Calculations on Mg<sub>3</sub>Te<sub>2</sub>Se [Cc, No. 9] with the study of doping limits (r2SCAN+rVV10, against HSE06's band edges) yield an n-type doping limit below the conduction band minimum of -0.29 eV and an E<sub>F</sub> − E<sub>V</sub> at the p-type doping limit of 0.33 eV.
With the study of doping limits (r2SCAN+rVV10, against HSE06's band edges), we obtain for MgZn3Te4 [P-43m] an n-type doping limit below the conduction band minimum of 0.37 eV and an E<sub>F</sub> − E<sub>V</sub> at the p-type doping limit of -0.28 eV.
With r²SCAN, we obtain for a (310)-oriented surface of MgTi<sub>4</sub>N<sub>5</sub> [I4/m, No. 87] a work function φ of 2.74 eV.
With the study of doping limits (r2SCAN+rVV10, against HSE06's band edges), we obtain for hexagonal Na3P [P63/mmc] an n-type doping limit below the conduction band minimum of -0.626 eV.
Calculations on α-lead tin fluoride [P4/nmm, No. 129] with r2SCAN+rVV10 yield a compression modulus of 38 GPa.
With HSE06, we obtain for YCrTeO<sub>6</sub> [P-31c, No. 163] a cell volume per atom of 12.2 Å3/atom.
With r²SCAN, we obtain for the (102) surface of HfCuGeAs [P4/nmm] a work function φ of 4.17 eV.
With r²SCAN, we obtain for Sn at infinite dilution in MoB<sub>3</sub> (molybdenum triboride) [R-3m, No. 166] an enthalpy of solution of Sn of 4.59 eV, a dissolution energy of tin at saturation of 4.59 eV and a Sn impurity relaxation volume Ω<sub>rel</sub> of 7.0 Å3.
With r²SCAN, we obtain for the (131) surface of Lu2Ir3B6 [Cmmm] a work function φ of 4.26 eV.
Calculations on a (0001)-oriented surface of ilmenite-type zinc metagermanate (slab: large) with r²SCAN yield a H adsorption energy with the functional used in this calculation of 1.31 eV.
With HSE06, we obtain for Ca<sub>2</sub>Sb<sub>2</sub>S<sub>5</sub> [P2<sub>1</sub>/c, No. 14] a theoretical smallest direct band-gap energy E<sub>g</sub>,dir of 2.14 eV.
Calculations on tetragonal lanthanum vanadate with HSE06 (on a learned potential's structures, which DFT didn't relax again where its forces were small, with any size correction from that potential's own relaxations, and in HSE06's lattice) yield a copper interstitial migration energy along the most favorable pathway (HSE06) of 0.083 eV.